Calculated properties

compound  case  functional  remark  result
thermal ALD of MoSi2 on Mo/Si-terminated tetragonal MoSi2(110) from MoOCl4, then SiH2I2  doses: 10 Pa for 2 s then 100 Pa for 10 s, with 5 s purges  a mean-field microkinetic model on r²SCAN+rVV10//rev-vdW-DF2 (worse than guessing on published processes)  this model missed its lab check; some by-products' volatility is assumed; no growth of MoSi2, with solid SiO2 favoured; that may be false, as this functional puts deposition too far uphill  net Mo GPC at 100 °C 0.00 atoms/nm²; net Si GPC at 100 °C 0.00 atoms/nm²; net Mo GPC at 200 °C 0.00 atoms/nm²; net Si GPC at 200 °C 0.00 atoms/nm²; net Mo GPC at 300 °C 0.00 atoms/nm²; net Si GPC at 300 °C 0.00 atoms/nm²
thermal ALD of Mo on Mo(110) from MoF6, then SiH(CH3)3  doses: 10 Pa for 2 s then 100 Pa for 10 s, with 5 s purges  a mean-field microkinetic model on r²SCAN+rVV10//rev-vdW-DF2 (worse than guessing on published processes)  this model missed its lab check; saturation is unsure, as dense layers rebuild the surface; no growth of Mo, with solid C favoured; that may be false, as this functional puts deposition too far uphill  net Mo GPC at 100 °C 0.00 atoms/nm²; net Mo GPC at 200 °C 0.00 atoms/nm²; net Mo GPC at 300 °C 0.00 atoms/nm²; net Mo GPC at 400 °C 0.00 atoms/nm²
thermal atomic layer deposition of Mo5Si3 from MoBr4 followed by SiH2Cl2 on the Si-terminated Mo5Si3(110) surface  doses: 10 Pa for 2 s then 100 Pa for 10 s, with 5 s purges  a mean-field microkinetic model on rev-vdW-DF2 (worse than guessing on published processes)  this model missed its lab check; growth from the precursor alone may be false; some by-products' volatility is assumed; no growth of Mo5Si3; that may be false, as this functional puts deposition too far uphill  net Mo GPC at 100 °C 0.00 atoms/nm²; net Si GPC at 100 °C 0.00 atoms/nm²; net Mo GPC at 200 °C 0.00 atoms/nm²; net Si GPC at 200 °C 0.00 atoms/nm²; net Mo GPC at 300 °C 0.038 atoms/nm²; net Si GPC at 300 °C 0.076 atoms/nm²